| Formula | Space group | Case | Method | Remark | Isotropic component of the ⁹¹Zr hyperfine tensor [MHz] |
|---|---|---|---|---|---|
| monoclinic ZrO2 | P21/c | N on O's site next to Ti on Zr's site, charge 0, spin 1/2, on the O site with 3 Zr at a mean 2.09 Å, about C1 symmetry, nucleus: Zr with 6 O at 2.05 to 2.25 Å and 1 N at 2.18 Å, 2.18 Å from the atom with the most spin | PBEsol on HSE06 geometries | hardly checked against measurements for such a metal; this charge is never the stable one; the isotropic part is numerically unsure by about 3 MHz; the isotropic part lacks core polarization | 9.13 |
| HfZrO4 | Pc | Si on Hf's site next to interstitial O, polar orthorhombic phase, Hf and Zr in alternate (001) planes, charge -1, spin 1/2, about C1 symmetry, nucleus: Zr with 8 O at 2.10 to 2.39 Å, 2.14 Å from the atom with the most spin | PBEsol on HSE06 geometries | this charge is never the stable one; the isotropic part is numerically unsure by about 3 MHz; the isotropic part lacks core polarization | 10.3 |